Simulation summary

compound & system & functional & remark & result \\
\hline
gas-phase protolysis SiH3N(CH3)2 + HCOOH → SiH2(N(CH3)2)(OCHO) + H2 & - & ωB97X-D3(BJ) & - & activation entropy at 298 K and 1 bar relative to the separated reactants on the singlet surface -178.9 J/(mol K); ZPE contribution to ΔH‡ relative to the separated reactants on the singlet surface -3.4 kJ mol⁻¹ \\
gas-phase reaction SiCl(CH3)3 + cyclo[NHSiH2NHSiH2] → Si(CH3)3(NHSiH2NHSiH2Cl) & second reactant: a molecular model of a silazane ring of two Si; surface modeled: silicon nitride & ωB97X-D3(BJ) & a structure keeps a stray imaginary mode & activation entropy at 298 K and 1 bar relative to the separated reactants on the singlet surface -187.9 J/(mol K); ZPE contribution to ΔH‡ relative to the separated reactants on the singlet surface 10.4 kJ mol⁻¹ \\
gas-phase reaction between TiCl4 and atomic H yielding TiCl3 and HCl by abstraction & - & ωB97X-D3(BJ) & - & Δ‡S at 298 K and 1 bar (doublet PES, referenced to separated reactants) -68.7 J/(mol K); zero-point energy correction to the activation enthalpy from separated reactants (doublet pathway) 2.2 kJ mol⁻¹ \\
the gas-phase ligand exchange NbH3Cp2 + SiH3N(CH3)2 → NbH2(N(CH3)2)Cp2 + SiH4 & - & ωB97X-D3(BJ) & - & activation entropy at 298 K and 1 bar relative to the separated reactants on the singlet surface -212.4 J/(mol K); ZPE contribution to ΔH‡ relative to the separated reactants on the singlet surface 12.2 kJ mol⁻¹ \\
homogeneous gas-phase protolytic reaction between Al(CH3)2Cl and HI producing Al(CH3)ClI and CH4 & - & ωB97X-D3(BJ) & - & activation entropy at 298 K and 1 bar relative to the separated reactants on the singlet surface -145.5 J/(mol K); ZPE contribution to ΔH‡ relative to the separated reactants on the singlet surface 2.3 kJ mol⁻¹ \\
the gas-phase reaction HfI4 + B(OH)(OSiH3)2 → Hf(OB(OSiH3)2)I3 + HI & second reactant: a molecular model of boron's hydroxyl; surface modeled: silica & ωB97X-D3(BJ) & another of the model's groups binds in the highest saddle, which may lie too low & activation entropy at 298 K and 1 bar relative to the separated reactants on the singlet surface -182.1 J/(mol K); ZPE contribution to ΔH‡ relative to the separated reactants on the singlet surface -14.0 kJ mol⁻¹ \\
the gas-phase reaction SiCl3(CH2CH2CH3) + cyclo[OSiH2OSiH2OSiH2OSiH2] → SiCl2(CH2CH2CH3)(OSiH2OSiH2OSiH2OSiH2Cl) & second reactant: a molecular model of a siloxane ring of four Si; surface modeled: silica & ωB97X-D3(BJ) & - & activation entropy at 298 K and 1 bar relative to the separated reactants on the singlet surface -220.8 J/(mol K); ZPE contribution to ΔH‡ relative to the separated reactants on the singlet surface 7.0 kJ mol⁻¹ \\
the gas-phase oxidative addition Ir(EtCp) + NH3 → IrH(EtCp)(NH2) & - & ωB97X-D3(BJ) & - & activation entropy at 298 K and 1 bar relative to the separated reactants on the singlet surface -170.9 J/(mol K); ZPE contribution to ΔH‡ relative to the separated reactants on the singlet surface -0.8 kJ mol⁻¹ \\